Computed values

[r2SCAN] Co3Ga, slab cut parallel to the (100) plane, thickness ~7 Å, Al replacing the outermost Ga atoms: density of states N(E) averaged over approximately EF ± 0.2 eV = 0.503 states/eV per atom, electron spin polarization in an energy window around EF = -30.96 %, largest atomic spin magnetic moment = 1.931 Bohr magnetons
[HSE06] NiAs-type IrSn: density of states N(E) averaged over approximately EF ± 0.2 eV = 0.305 states/eV per atom, Fermi velocity averaged over the Fermi surface = 9.794 10⁵ m/s
[PBEsol] Sc4RhAu2Ag (R-3m), (10-10) surface, 6.8 Å film: density of states N(E) averaged over approximately EF ± 0.2 eV = 0.832 states/eV per atom
[LDA] CsCl-type uranium arsenide, (110) facet, 7.3 Å thick: density of states N(E) averaged over approximately EF ± 0.2 eV = 2.869 states/eV per atom, electron spin polarization in an energy window around EF = 75.83 %, largest atomic spin magnetic moment = 2.343 Bohr magnetons
[HSE06] Co3Pt2Al (No. 123): density of states N(E) averaged over approximately EF ± 0.2 eV = 0.311 states/eV per atom, electron spin polarization in an energy window around EF = -18.15 %, largest atomic spin magnetic moment = 2.380 Bohr magnetons
[vdW-DF-cx] NbWPd2Si2 (No. 11), (010) facet, 7.4 Å thick: density of states N(E) averaged over approximately EF ± 0.2 eV = 0.689 states/eV per atom
[PBEsol] AuAgSb (No. 216): density of states N(E) averaged over approximately EF ± 0.2 eV = 0.329 states/eV per atom, Fermi velocity averaged over the Fermi surface = 9.797 10⁵ m/s, Hill shear modulus = 6.09 GPa, E_Hill = 17.89 GPa, C11 = 101.2 GPa, C12 = 93.36 GPa
[rev-vdW-DF2] Sc2Se, slab cut parallel to the (100) plane, roughly 7 angstroms thick: density of states N(E) averaged over approximately EF ± 0.2 eV = 1.110 states/eV per atom
[r2SCAN] ScHfP2 (No. 141), (110) facet, 7.4 Å thick: density of states N(E) averaged over approximately EF ± 0.2 eV = 0.478 states/eV per atom
[rev-vdW-DF2] In5S7 (No. 12), (110) facet, 10.8 Å thick: density of states N(E) averaged over approximately EF ± 0.2 eV = 0.252 states/eV per atom
[LDA] YNi2B2C (I4/mmm): density of states N(E) averaged over approximately EF ± 0.2 eV = 0.494 states/eV per atom
[HSE06] Y3Co2Ni (No. 123), (110) facet, 4.7 Å thick (remark: doubtful): density of states N(E) averaged over approximately EF ± 0.2 eV = 0.484 states/eV per atom
[vdW-DF3-opt2] Nb3Te2 (I4/mmm), sheet, 2 layers: density of states N(E) averaged over approximately EF ± 0.2 eV = 0.493 states/eV per atom
[LDA] La3AgAl3Ge2 (No. 189), (10-10) facet, 12.6 Å thick: density of states N(E) averaged over approximately EF ± 0.2 eV = 0.451 states/eV per atom
[PBEsol] Pt2Ag (No. 164), (11-20) facet, 12.4 Å thick: density of states N(E) averaged over approximately EF ± 0.2 eV = 1.159 states/eV per atom
[r2SCAN+SOC] MgNb2Ir2 (No. 127): density of states N(E) averaged over approximately EF ± 0.2 eV = 0.608 states/eV per atom